- Bi2Hg5Si4F36 (P-3): r²SCAN low-frequency dielectric constant 6.6
- C2Na2Pt (P-3m1): r²SCAN+rVV10 low-frequency dielectric constant 12.9
- AsO5Ta (Pca2_1): r²SCAN low-frequency dielectric constant 16.4
- Ba2CuIO2 (Pmmn): r²SCAN+rVV10 low-frequency dielectric constant 7.7
- Be4N4Sr3Te (I4/mcm): r²SCAN low-frequency dielectric constant 13.4
- Ta2N3F (C2/m): r²SCAN low-frequency dielectric constant 25.9
- Ba3Lu2O5Se (P4/mmm): r²SCAN low-frequency dielectric constant 49.3
- CdHfO3 (R-3): r²SCAN low-frequency dielectric constant 15.2